Calculated properties

orthorhombic S2TeY4 (Cmcm)
functional: DFT-r2SCAN
net magnetic moment: 0.00 μB per atom

hexagonal CuInNd (P-62m)
functional: DFT-r2SCAN
remark: 4f moments left out
net magnetic moment: 0.00 μB per atom

orthorhombic CsO6ScSe2 (Pnma)
functional: r2SCAN+rVV10
net magnetic moment: 0.00 μB per atom

LiNd(SO4)2 (P-1)
functional: DFT-r2SCAN
remark: 4f moments left out
net magnetic moment: 0.00 μB per atom

monoclinic AsCdP (C2)
functional: r2SCAN+rVV10
net magnetic moment: 0.00 μB per atom

monoclinic Ag2HgSSiTe3 (Cm)
functional: r2SCAN+rVV10
net magnetic moment: 0.00 μB per atom

monoclinic C48Mg31Pt (Cm)
functional: DFT-r2SCAN
net magnetic moment: 0.00 μB per atom

La5Sn2Bi2 (Cmce)
functional: DFT-r2SCAN
net magnetic moment: 0.10 μB per atom